a-SiO2 on a-InGaZnO4, O atom (bonded to 1 Si at 1.62 Å, 1 Zn at 2.18 Å and 1 In at 2.20 Å; 0.6 Å into the amorphous InGaZnO4 from the interface) in a stack; HSE06 ΔSCF (remark: atoms' shifts narrowly missed their lab check; one small model of the interface); core-level O 1s binding-energy shift (relative to the mean line inside the amorphous InGaZnO4) 0.33 eV
SiO2/Si(111) stack, O atom (bonded to 2 Si at 1.60 to 1.75 Å with an angle of 116°; 2.3 Å from the defect's centre; 1.0 Å into the amorphous SiO2 from the interface) at interstitial H (charge -1; 0.6 Å into the amorphous SiO2 from the interface) in a stack; HSE06 ΔSCF (remark: atoms' shifts narrowly missed their lab check; one small model of the interface); core-level O 1s binding-energy shift (relative to the mean line inside the amorphous SiO2 without the defect) -2.44 eV
beta-Si3N4, (O_N–Ge_Si) defect complex, charge +1, on the N site with 3 Si at 1.73 Å, atom: O with 2 Si at 1.76 to 1.77 Å and 1 Ge at 1.93 Å, part of the defect; PBEsol ΔSCF on r2SCAN geometries (remark: such values missed their lab check); core-level O 1s binding-energy shift (relative to O on N's site at charge +1) -0.30 eV
InGaZnO4 (amorphous, low density, 5.24 g/cm³), O atom (of a hydroxyl; neighbours Ga at 2.02 Å (which has 5 O), In at 2.06 Å (5 O); H at 0.981 Å; 0.98 Å from the defect) at interstitial H (charge +1; as a hydroxyl; nearest metals Ga at 2.5 Å, Ga at 2.6 Å, Zn at 2.6 Å, In at 2.7 Å and Ga at 2.9 Å); LAK ΔSCF on r2SCAN geometries (remark: a learned potential made the glass; without the cell's charged background, about 0.2 eV higher per unit of positive charge); core-level O 1s binding-energy shift (relative to its element's mean in the defect-free film) 1.05 eV